formula; symmetry; case; functional; cubic anharmonic force as a percentage of the harmonic force at classical thermal displacements; four-phonon percentage of the total scattering rate of heat-carrying phonons; Wigner coherence term as a percentage of total κL
HfZrGa; Fmmm, No. 69; T/K = 300; r²SCAN; 14; 6; 1
Ba3Ga3TaSi2O14; P321; at 300 K; r²SCAN; 15; 8; 13